Within r²SCAN, a N dopant on an O site (next to 1 P) in tetragonal VY2PO8 (I-4m2) (substituted fraction x = 1/24) is found to have a net magnetic moment of the simulation cell (spin only) of 1 μB and a largest local spin magnetic moment μ_spin of 0.565 μB. Within GGA-PBEsol, the neutral Sb vacancy (3-fold site) in a sheet of Sb2S3 (supercell of 30 atoms) (remark: doubtful: the cell isn't fully relaxed) is found to have a net magnetic moment of the simulation cell (spin only) of 0.994 μB and a largest local spin magnetic moment μ_spin of 0.149 μB. Within r2SCAN+rVV10, a S dopant on an O site (site 1 of 2) in rhombohedral TaInMn2O6 (R3) (substituted fraction x = 1/24) is found to have a net magnetic moment of the simulation cell (spin only) of 0.000 μB and a largest local spin magnetic moment μ_spin of 4.311 μB. A neutral In vacancy (site 2 of 5) in In5Al3As8 (Cm) (32-atom cell) was studied in GGA-PBEsol (remark: doubtful), where its net magnetic moment of the simulation cell (spin only) equals 0.080 μB and its largest local spin magnetic moment μ_spin equals 0.021 μB. Within GGA-PBEsol, a Bi dopant on a Sn site in antiperovskite SnCa3O (substituted fraction x = 1/8) (remark: doubtful) is found to have a net magnetic moment of the simulation cell (spin only) of 0.240 μB and a largest local spin magnetic moment μ_spin of 0.005 μB. Within r2SCAN+rVV10, a Ti dopant on a Mn site in Heusler InCu2Mn (substituted fraction x = 1/8) (remark: doubtful) is found to have a net magnetic moment of the simulation cell (spin only) of 28.95 μB. Te substituting for Cl in Sb4O5Cl2 (P21/c) (1 in 8) was studied in TASK, where its net magnetic moment of the simulation cell (spin only) equals 1.022 μB and its largest local spin magnetic moment μ_spin equals 0.358 μB. A Sb dopant on a Se site (site 1 of 3) in monoclinic ZnBe2Se3 (Cc) (substituted fraction x = 1/18) was studied in GGA-PBEsol (remark: doubtful: the moment doesn't fit the electron count, so bands are partly filled on this k-mesh), where its net magnetic moment of the simulation cell (spin only) equals 0.889 μB and its largest local spin magnetic moment μ_spin equals 0.180 μB.